Calculated properties

At the PBEsol level, Pt incorporated on the Ga sublattice in MAX-phase Ti2GaC (site fraction 1/8) shows a substitution energy of 0.29 eV.
At the rSCAN level, Cd incorporated on the In sublattice (next to 3 As and 1 P) in monoclinic In2Ga3PAs4 (space group Cm) (site fraction 1/6) (remark: doubtful: it includes the strain energy of another functional's geometry) shows a substitution energy of 0.89 eV.
At the AM05 level, Si incorporated on the P sublattice in triclinic Ag2HPS4 (space group P1) (site fraction 1/4) (remark: doubtful: it includes the strain energy of another functional's geometry) shows a substitution energy of -0.54 eV.
According to r²SCAN, Ni incorporated on the Pd sublattice in cubic BaCa3Pd (space group Pm-3m) (site fraction 1/8) has a substitution energy of 1.57 eV.
According to PBEsol, Ga incorporated on the Al sublattice (3-fold site) in hexagonal RhAl3 (space group P6_3/mmc) (site fraction 1/24) has a substitution energy of 0.31 eV.
At the r²SCAN level, Na incorporated on the Ca sublattice in 6R-CaSi2 (space group R-3m) (site fraction 1/8) shows a substitution energy of 1.18 eV.
According to PET-MAD-S 1.6 (machine-learned potential), Nb substituting for Ag (site 2 of 2) in Ag3PSe4 (space group Pmn21) (1 in 12) has a substitution energy of 0.16 eV.
At the HSE06 level, Te substituting for Se in Pd3Tl2Se2 (space group R-3m) (1 in 8) shows a substitution energy of 0.19 eV.
According to PBEsol, vanadium incorporated on the Ti sublattice in tetragonal SrTiIr (space group P4/nmm) (site fraction 1/8) has a substitution energy of 0.86 eV.
According to optB86b-vdW, Ba substituting for Sr in LiSrBi (space group Pnma) (1 in 8) (remark: doubtful: it includes the strain energy of another functional's geometry) has a substitution energy of 0.03 eV.
According to PET-OMAD-S (machine-learned potential), K incorporated on the Ba sublattice in tetragonal BaLaTi2O5 (space group P4/mmm) (site fraction 1/4) has a substitution energy of 1.31 eV.
At the HSE06 level, N incorporated on the S sublattice in metacinnabar (HgS) (site fraction 1/16) shows a substitution energy of 4.39 eV.
According to r2SCAN+SOC, In substituting for Mg in Ba2SrMg (space group P4/mmm) (1 in 8) (remark: doubtful: it includes the strain energy of another functional's geometry) has a substitution energy of -1.14 eV.
According to r²SCAN, Se substituting for Te (next to 4 Cd) in MgCd5S4Te2 (space group P3m1) (1 in 8) has a substitution energy of -0.60 eV.
At the r²SCAN level, In substituting for Sn in ZnSnAsSb (space group Cc) (1 in 8) shows a substitution energy of -0.03 eV.
According to optB86b-vdW, As incorporated on the Si sublattice in tetragonal Pt5AgSi (space group P4/mmm) (site fraction 1/4) (remark: doubtful: it includes the strain energy of another functional's geometry) has a substitution energy of 1.49 eV.
At the HSE06 level, Sc incorporated on the Ti sublattice in rhombohedral TiTaCo3Cu (space group R3m) (site fraction 1/4) shows a substitution energy of 0.14 eV.
According to r2SCAN-L, Nb incorporated on the Ti sublattice in cubic Ti6Rh7Al16 (space group Fm-3m) (site fraction 1/6) has a substitution energy of -0.06 eV.
According to OFR2, Hf incorporated on the Ni sublattice in epsilon-FeSi-type NiSi (site fraction 1/16) (remark: doubtful: it includes the strain energy of another functional's geometry) has a substitution energy of 0.74 eV.
According to r2SCAN+SOC, Ga substituting for Al in Nb6PtAl (space group Pm-3) (1 in 4) has a substitution energy of 0.04 eV.
At the r2SCAN+rVV10 level, Ni incorporated on the Pd sublattice in tetragonal Zr2PdAu3 (space group P4mm) (site fraction 1/4) shows a substitution energy of 0.92 eV.
According to r2SCAN+rVV10, Ta substituting for Zr in Zr2Fe2In (space group P4/mbm) (1 in 12) has a substitution energy of 0.84 eV.
According to SevenNet-0 (machine-learned potential), Mg incorporated on the Zn sublattice (next to 1 Pd and 2 Zn) in monoclinic Ba3Pd2Zn4 (space group C2/m) (site fraction 1/12) has a substitution energy of 0.29 eV.
At the r²SCAN level, Ta incorporated on the Yb sublattice in hexagonal YbHg2 (space group P6/mmm) (site fraction 1/12) (remark: doubtful) shows a substitution energy of 4.06 eV.
According to PBEsol, Zr substituting for Ir in NbIr (space group P4/mmm) (1 in 16) has a substitution energy of 1.45 eV.
According to PBEsol, Pd incorporated on the Cu sublattice (site 6 of 6) in monoclinic Cu11Sb3 (space group Pm) (site fraction 1/22) (remark: doubtful) has a substitution energy of -0.71 eV.
According to mBEEF, Mn incorporated on the Fe sublattice in rhombohedral LiFeO3 (space group R-3) (site fraction 1/8) (remark: doubtful: it includes the strain energy of another functional's geometry) has a substitution energy of -0.98 eV.
At the PBEsol level, Cl incorporated on the O sublattice (next to 1 Ge) in melilite-type Ba2MgGe2O7 (site fraction 1/14) shows a substitution energy of 3.14 eV.
According to GAM, Au substituting for Fe (12-fold site) in Fe5Al8 (space group I-43m) (1 in 10) (remark: doubtful: it includes the strain energy of another functional's geometry) has a substitution energy of 1.43 eV.
According to MS1, Pb incorporated on the Al sublattice in tetragonal NiCuZnAl (space group P4mm) (site fraction 1/8) (remark: doubtful: it includes the strain energy of another functional's geometry) has a substitution energy of 2.76 eV.
At the LAK level, Br incorporated on the S sublattice (next to 3 Mg and 3 Pb) in monoclinic Mg2Pb3S3Se2 (space group C2/m) (site fraction 1/9) (remark: doubtful: it includes the strain energy of another functional's geometry) shows a substitution energy of 0.70 eV.
At the LDA level, Ge incorporated on the As sublattice in monoclinic Bi3AsS3 (space group P2_1/m) (site fraction 1/4) (remark: doubtful: it includes the strain energy of another functional's geometry) shows a substitution energy of 0.97 eV.